Calculated properties

r2SCAN+rVV10 shifted to the HSE06 gap run on Ag(HF2)F3 (space group P-1) finished: refractive index at 589 nm (along a) = 1.86, refractive index at 589 nm (at 37° from c) = 2.05, refractive index at 589 nm (at 49° from b) = 2.39
r2SCAN+rVV10 shifted to the HSE06 gap run on SrPb2O2Br2 (space group C2/m) finished: refractive index at 589 nm (nearly perpendicular to the bc plane) = 2.12, refractive index at 589 nm (at 8° from c) = 2.15, refractive index at 589 nm (along b) = 2.21
r2SCAN+rVV10 shifted to the HSE06 gap run on CsCuBr2Cl (space group No. 139) finished: refractive index at 589 nm (across c) = 0.56, refractive index at 589 nm (along c) = 2.09
r2SCAN+rVV10 shifted to the HSE06 gap run on cesium potassium mercury bromide CsKHgBr4 (space group No. 11) finished: refractive index at 589 nm (nearly perpendicular to the bc plane) = 1.85, refractive index at 589 nm (along b) = 1.86, refractive index at 589 nm (at 8° from c) = 1.87
r2SCAN shifted to the HSE06 gap run on RbGaBP2O8(OH) (space group No. 14) finished: refractive index at 589 nm (along b) = 1.58, refractive index at 589 nm (at 47° from a) = 1.59, refractive index at 589 nm (at 34° from c) = 1.59
r2SCAN shifted to the HSE06 gap run on TlHg2InF8 (space group P-1) finished: refractive index at 589 nm (at 31° from a) = 1.77, refractive index at 589 nm (at 47° from b) = 1.79, refractive index at 589 nm (at 49° from c) = 1.86
r2SCAN shifted to the HSE06 gap run on AgTaF6 (space group R-3) finished: refractive index at 589 nm (across c) = 1.54, refractive index at 589 nm (along c) = 1.57
r2SCAN shifted to the HSE06 gap run on RbNaTeO4 (space group No. 173) finished: refractive index at 589 nm (across c) = 1.60, refractive index at 589 nm (along c) = 1.58
r2SCAN+rVV10 shifted to the HSE06 gap run on cesium magnesium zinc arsenide CsMg3ZnAs3 (space group No. 25) finished: refractive index at 589 nm (along a) = 3.16, refractive index at 589 nm (along b) = 3.13, refractive index at 589 nm (along c) = 3.08
r2SCAN shifted to the HSE06 gap run on Ca3TeO6 (tricalcium tellurate) (space group No. 146) finished: refractive index at 589 nm (across c) = 1.84, refractive index at 589 nm (along c) = 1.82
r2SCAN+rVV10 shifted to the HSE06 gap run on rubidium plutonium bromide Rb3PuBr7 (space group No. 8) finished: refractive index at 589 nm (at 42° from a) = 1.86, refractive index at 589 nm (along b) = 1.94, refractive index at 589 nm (at 22° from c) = 2.07
r2SCAN shifted to the HSE06 gap run on strontium iridium oxide Sr7Ir4O19 (space group No. 2) finished: refractive index at 589 nm (at 36° from c) = 3.03, refractive index at 589 nm (at 7° from a) = 3.55, refractive index at 589 nm (at 31° from b) = 4.01
r2SCAN+rVV10 shifted to the HSE06 gap run on C14H8N4S6 (space group No. 2) finished: refractive index at 589 nm (at 38° from b) = 1.72, refractive index at 589 nm (at 56° from a) = 2.04, refractive index at 589 nm (at 33° from c) = 2.30
r2SCAN+U+rVV10 shifted to the HSE06 gap run on potassium silver manganese iodide KAgMnI4 (space group No. 82) finished: refractive index at 589 nm (across c) = 2.08, refractive index at 589 nm (along c) = 1.94
r2SCAN+rVV10 shifted to the HSE06 gap run on cesium barium vanadium selenide CsBaVSe4 (space group No. 11) finished: refractive index at 589 nm (at 41° from c) = 2.66, refractive index at 589 nm (along b) = 3.09, refractive index at 589 nm (at 20° from a) = 3.20
r2SCAN+rVV10 shifted to the HSE06 gap run on (HCl)(Cl2) (space group No. 2) finished: refractive index at 589 nm (perpendicular to the ab plane) = 1.54, refractive index at 589 nm (at 39° from a) = 1.64, refractive index at 589 nm (at 34° from b) = 2.19